First-principles data

With harmonic transition-state theory on RPBE//rev-vdW-DF2, we obtain for the reaction Ru(acac)2* → Ru(acac)* + acac* on Ru/Si-terminated CsCl-type RuSi(110) (acac: acetylacetonate) (remark: the surface itself rearranges; DFT didn't follow the whole path) a log10 of the rate constant of the forward reaction in s⁻¹ at 200 °C of 3.8, a log10 of the rate constant of the forward reaction in s⁻¹ at 300 °C of 5.3, a log10 of the rate constant of the forward reaction in s⁻¹ at 400 °C of 6.4 and a log10 of the backward rate constant in site⁻¹ s⁻¹ at 300 °C and unit coverages of 0.0.
Calculations on the reaction Mo((CH3)3CN)2(N(CH3)2)2* → Mo((CH3)3CN)(N(CH3)2)2* + (CH3)3CN* on Mo(110) precovered with 4.6 O per nm² (1.75 nm² cell) with harmonic transition-state theory on rev-vdW-DF2 (remark: this method missed its lab check on clean surfaces' barriers; may be too fast, as any rise to the separated fragments isn't counted) yield a log10 of the rate constant of the forward reaction in s⁻¹ at 200 °C of 7.5, a log10 of the rate constant of the forward reaction in s⁻¹ at 300 °C of 8.5, a log10 of the rate constant of the forward reaction in s⁻¹ at 400 °C of 9.2 and a decadic logarithm of the reactive sticking coefficient at 300 °C in the absence of blocking by the layer of 0.0.
Calculations on the reaction CHNH2* → NH2* + CH* on Si-terminated TaSi2(10-12) with harmonic transition-state theory on r2SCAN+rVV10//rev-vdW-DF2 (remark: the same calculation in rev-vdW-DF2 missed its lab check on barriers; the surface itself rearranges) yield a log10 of the rate constant of the forward reaction in s⁻¹ at 200 °C of 3.8, a log10 of the rate constant of the forward reaction in s⁻¹ at 300 °C of 5.4 and a log10 of the rate constant of the forward reaction in s⁻¹ at 400 °C of 6.6.
With harmonic transition-state theory on r2SCAN+rVV10//rev-vdW-DF2, we obtain for the dissociation of adsorbed CH3C(CH)OH into adsorbed CH2C(CH)OH and H on Ru(10-15) (remark: the same calculation in rev-vdW-DF2 missed its lab check on barriers) a log10 of the rate constant of the forward reaction in s⁻¹ at 200 °C of 9.8, a log10 of the rate constant of the forward reaction in s⁻¹ at 300 °C of 10.3, a log10 of the rate constant of the forward reaction in s⁻¹ at 400 °C of 10.6 and a log10 of the backward rate constant in site⁻¹ s⁻¹ at 300 °C and unit coverages of 5.7.
Calculations on the reaction CH3N* → CH3* + N* on Hf/N-terminated HfN(100) with harmonic transition-state theory on optB88-vdW//rev-vdW-DF2 (remark: the same calculation in rev-vdW-DF2 missed its lab check on barriers; the program warned about an electronic state) yield a log10 of the rate constant of the forward reaction in s⁻¹ at 200 °C of -8.8, a log10 of the rate constant of the forward reaction in s⁻¹ at 300 °C of -5.2, a log10 of the rate constant of the forward reaction in s⁻¹ at 400 °C of -2.6 and a log10 of the backward rate constant in site⁻¹ s⁻¹ at 300 °C and unit coverages of -2.5.
With harmonic transition-state theory on r2SCAN+rVV10//rev-vdW-DF2, we obtain for dissociation of adsorbed SiBr3CH3 into SiBr2CH3* and Br* on Si-terminated NbSi2(10-12) (remark: the same calculation in rev-vdW-DF2 missed its lab check on barriers; the surface itself rearranges) a log10 of the rate constant of the forward reaction in s⁻¹ at 200 °C of 9.2, a log10 of the rate constant of the forward reaction in s⁻¹ at 300 °C of 9.8, a log10 of the rate constant of the forward reaction in s⁻¹ at 400 °C of 10.2, a log10 of the backward rate constant in site⁻¹ s⁻¹ at 300 °C and unit coverages of -1.1 and a common logarithm of the reaction probability per molecule striking the surface from the gas at 300 °C of -3.1.
Calculations on dissociation of adsorbed Ir(CH3C(O)CC(CH3)O)(C2H4)2 into adsorbed Ir(C2H4)2 and adsorbed CH3C(O)CC(CH3)O on Ir(211) with harmonic transition-state theory on optB88-vdW//rev-vdW-DF2 (remark: the same calculation in rev-vdW-DF2 missed its lab check on barriers) yield a log10 of the rate constant of the forward reaction in s⁻¹ at 200 °C of 10.9, a log10 of the rate constant of the forward reaction in s⁻¹ at 300 °C of 11.3, a log10 of the rate constant of the forward reaction in s⁻¹ at 400 °C of 11.6 and a log10 of the backward rate constant in site⁻¹ s⁻¹ at 300 °C and unit coverages of 1.6.
With harmonic transition-state theory on rev-vdW-DF2, we obtain for the reaction iPr-dad* → 2 CH3CH(CH3)NCH* on Ni(111) (iPr-dad: 1,4-diisopropyl-1,4-diazabutadiene) (remark: this method missed its lab check on barriers) a log10 of the rate constant of the forward reaction in s⁻¹ at 200 °C of 8.7, a log10 of the rate constant of the forward reaction in s⁻¹ at 300 °C of 9.5, a log10 of the rate constant of the forward reaction in s⁻¹ at 400 °C of 10.1, a log10 of the backward rate constant in site⁻¹ s⁻¹ at 300 °C and unit coverages of 7.3 and a common logarithm of the reaction probability per molecule striking the surface from the gas at 300 °C of 0.0.